compound	symmetry	system	theory	remark	result
ScBi3O4Se2	Amm2	-	r²SCAN	-	orientationally averaged effective hole mass (harmonic average) 0.675 m_0
Bi2Te3	R-3m	sheet, 2 layers	revPBE+D3(BJ)	-	orientationally averaged effective hole mass (harmonic average) 0.268 m_0
YSc3InN5	Cm	-	r2SCAN+rVV10	-	orientationally averaged effective hole mass (harmonic average) 0.679 m_0
SnGe2Si3N8	Pm	-	r²SCAN	-	orientationally averaged effective hole mass (harmonic average) 1.395 m_0; E_mix (ref. Sn3Si3N8 and Ge3Si3N8, both Pm) 39.17 meV/atom
CsRbO6Cl2	R3m	-	LAK	-	orientationally averaged effective hole mass (harmonic average) 4.307 m_0
Ge2HfSi3N8	Pm	-	GGA-PBEsol	doubtful	orientationally averaged effective hole mass (harmonic average) 1.404 m_0
NaLi3I4	Pm-3m	-	GGA-PBE	doubtful	orientationally averaged effective hole mass (harmonic average) 0.688 m_0
scandium aluminate	R3c	-	revPBE	-	orientationally averaged effective hole mass (harmonic average) 1.101 m_0